Simulation summary

crystal	symmetry	system	theory	remark	result
cuprous iodide	No. 216	in tension along [100], other stresses relaxed	r2SCAN meta-GGA	past the first instability in r2SCAN	transverse strain (perpendicular to the load and to [010], at 30% tensile strain) -8.4 %; transverse strain (perpendicular to the load and to [010], at 32.5% tensile strain) -8.7 %; transverse strain (perpendicular to the load and to [010], at 35% tensile strain) -9.0 %; transverse strain (perpendicular to the load and to [010], at 37.5% tensile strain) -9.3 %; transverse strain (perpendicular to the load and to [010], at 40% tensile strain) -9.5 %; transverse strain (perpendicular to the load and to [010], at 42.5% tensile strain) -9.7 %
SiH₂Cl₂ adsorbed on Si-terminated IrSi(011) (axes b < a < c) precovered with 8.9 Cl per nm²	-	1.57 nm² cell	r2SCAN+rVV10//rev-vdW-DF2	the same calculation in rev-vdW-DF2 missed its lab check on clean surfaces; an adsorbed state may be short-lived	change in adsorption energy from the clean surface (positive if weaker) 0.14 eV
substitutional Cu on an Ga site with added H near the amorphous SiO₂/amorphous InGaZnO₄ interface	-	2.8 Å into the amorphous InGaZnO4 from interface 1	HISS	one site in one model; a broken-symmetry spin state; not checked against measurements	binding energy (positive if bound) relative to a free H atom (Fermi level at the VBM of amorphous InGaZnO4) 5.68 eV
AlCl₄(ads) → AlCl₃(ads) + Cl(ads) on Al/Cu-terminated θ-CuAl₂(101)	-	-	optB88-vdW//rev-vdW-DF2	this method puts whole depositions too far uphill	reaction energy (each species adsorbed separately) -0.50 eV
rhombohedral lanthanum aluminum oxide	No. 167	pair made of a N-for-O substitution and a Mg-for-Al substitution, charge +4, C1 symmetry, local vibrational mode: the 2nd highest of 4 found about its light atoms, mainly a stretch of O-N	r2SCAN meta-GGA	its lab check passed, but had no case like this	isotope shift of the harmonic wavenumber (¹⁵N in place of ¹⁴N at the defect's N) -20.2 cm-1; isotope shift of the harmonic wavenumber (¹⁸O in place of ¹⁶O at an O 1.30 Å from the defect's N) -22.0 cm-1
Ti₂CN	No. 141	Mn-for-N substitution, an ordered alloy	optB86b-vdW on r2SCAN geometries	not checked against measurements	solution energy (against bulk Mn and N2) 7.38 eV
4H-polytype SiC(0001) with a single H on each top Si atom, after it has adsorbed 4.1 HF per nm²	-	0.98 nm² cell	r2SCAN+rVV10	a rebuilt layer, which a real surface needn't reach; on the hexagonally stacked one of this polytype's two terraces; this method missed its lab check on level shifts	shift of the vacuum level from the unmodified surface (against the potential deep in the slab) 0.61 eV
single Ti adatom on the Ir(110) surface	-	-	r2SCAN+rVV10	this method missed its lab check on barriers; the program warned about an electronic state; the slab's magnetism may be an artefact	hopping diffusion barrier in the easiest direction 0.425 eV; hopping diffusion barrier in the second easiest direction 1.458 eV; barrier for exchange with a surface atom 0.842 eV